Computed values

Al₃As₂In₂P₃(010) [Imm2], 8.1 Å thick by EV93 → ionization energy 4.86 eV
GaRh₂V [I4/mmm], iron dopant on a rhodium site, substituted fraction x = 1/16 by MACE-MPA-0 (machine-learned potential) → substitution energy 0.93 eV
Tl2GeS3 [P-1] by HSE06 hybrid DFT → calculated widest band gap in the vicinity of the Fermi level 2.181 eV, calculated HOMO-LUMO energy gap ΔEHL 2.181 eV; vs lab value: band gap = 2.3 eV
Au₃CuNi₂Sn₆(112̄0) [P3̄1m], 7.2 Å thick by HSE06 hybrid DFT → work function Φ 4.15 eV
CoHfSi [Pnma], neutral hafnium on the cobalt site, supercell size: 24 atoms by r2SCAN+rVV10 → DOS within ~0.4 eV of EF 0.631 states/eV per atom
Mn2Fe2PdNi3 [P4/mmm], (110) surface, 5.6 Å film by PET-OMat-S (machine-learned potential) → surface energy σ 1.95 J/m^2
Hf5Ru4Zn [P4/mmm], (101) surface, 12.6 Å film by r2SCAN meta-GGA → average nearest-neighbor distance 2.706 angstrom, film thickness t from the outermost nuclear positions 11.53 angstrom, shortest nearest-neighbor distance 2.555 angstrom
Ca6S5 [C2/m] by PET-MAD-S 1.6+D3(BJ) (machine-learned potential) → enthalpy of formation -2.29 eV/atom
P₂S₆Th(101) [P4₂/m], 11.3 Å thick by HISS → conduction band minimum below the vacuum level 4.01 eV
Ti2Pt2GeSi [R3m] by DFT (PBEsol) → enthalpy of formation -0.94 eV/atom
IrKS₂, thin (112̄0)-oriented layer, thickness ≈ 11 Å, indices referred to the ordered cell by r2SCAN meta-GGA → calculated Eg 0.66 eV
Al₃Pd₄Ti [R3̄m], neutral aluminum on the titanium site, 32-atom host supercell, chemical potentials taken from the elemental phases by HSE06 hybrid DFT (remark: doubtful: it includes the strain energy of another functional's geometry) → formation energy -0.57 eV
Zr2ZnN [Cmcm], (001) surface, 8.8 Å film by r2SCAN meta-GGA → surface energy σ 1.71 J/m^2
InGa5Te4S2 [Cm] by r2SCAN+D3(BJ) → cell volume per atom 28.6 Å3/atom
CoRu₃Sc₄ [Fmmm] by SOGGA → DOS within ~0.4 eV of EF 0.941 states/eV per atom
Pd2Au3Sn2 [C2/m], (100) surface, 4.6 Å film by DFT (PBEsol) → work function Φ 4.63 eV
Cd₂SSe [P4̄m2], phosphorus dopant on a selenium site, substituted fraction x = 1/8 by r2SCAN meta-GGA → substitution energy 2.29 eV
L12 In₃U, aluminum dopant on an indium site, substituted fraction x = 1/24 by DFT (PBEsol) (remark: doubtful: the result may have an error that comes from the set-up or the analysis) → maximum site-projected spin moment 2.398 μB
Ga₇P₄Sb₃ [Cm], silicon dopant on an antimony site (site 1 of 3), substituted fraction x = 1/9 by DFT (PBEsol) → substitution energy 0.15 eV
AgIn₂SbTe₂ [Cmc2₁] by r2SCAN meta-GGA (remark: doubtful: the gap is so narrow that the bands may be inverted) → hole effective mass mh* harmonically averaged over directions 1.128 mₑ
Au₂CaSn₂Sr(112̄0) [P3̄m1], 9.6 Å thick by HSE12s (remark: doubtful: it includes the strain energy of another functional's geometry) → surface energy σ 0.86 J/m^2
AlGa₃Se₈Zn₂ [R3̄m] by r2SCAN meta-GGA → average electron effective mass 0.20 mₑ
Cu6ZnO8 [Fm-3m], Mn substituting for Zn, 1 in 4 by LDA+U → degree of spin polarisation around EF 2.17 %, maximum site-projected spin moment 4.123 μB
Rh₃W [P6₃/mmc], yttrium dopant on a rhodium site, substituted fraction x = 1/18 by r2SCAN meta-GGA → lattice constant a 5.534 angstrom, unit-cell parameter c 4.402 angstrom, mean dopant-site bond length (CN = 12) 2.829 angstrom, relative change in volume per atom 3.634 %